YAG (Y<sub>3</sub>Al<sub>5</sub>O<sub>12</sub>), Fe replacing Al, on the 24d site with 4 O neighbours at a mean 1.77 Å by DFT (r2SCAN) => distance from the Fe atom to its nearest neighbour, O (charge +3) 1.66 Å, displacement of the Fe atom from the lattice site (charge +3) 0.00 Å, distance from the Fe atom to its nearest neighbour, O (charge +2) 1.72 Å, displacement of the Fe atom from the lattice site (charge +2) 0.00 Å, distance from the Fe atom to its nearest neighbour, O (charge +1) 1.78 Å, displacement of the Fe atom from the lattice site (charge +1) 0.01 Å
ferroelectric LiTaO3 in R3c, Fe on Ta's site by DFT (r2SCAN) => distance from the Fe atom to its nearest neighbour, O (charge -3) 2.00 Å, displacement of the Fe atom from the lattice site (charge -3) 0.04 Å
zirconium oxide (ZrO<sub>2</sub>) in Pca2<sub>1</sub>, Fe interstitial by hybrid DFT (HSE06) => distance from the Fe atom to its nearest neighbour, O (charge +4) 1.81 Å, distance from the Fe atom to its nearest neighbour, O (charge +3) 1.92 Å, distance from the Fe atom to its nearest neighbour, O (charge +2) 1.88 Å, distance from the Fe atom to its nearest neighbour, O (charge +1) 1.93 Å, distance from the Fe atom to its nearest neighbour, O (charge 0) 1.91 Å, distance from the Fe atom to its nearest neighbour, O (charge -1) 1.96 Å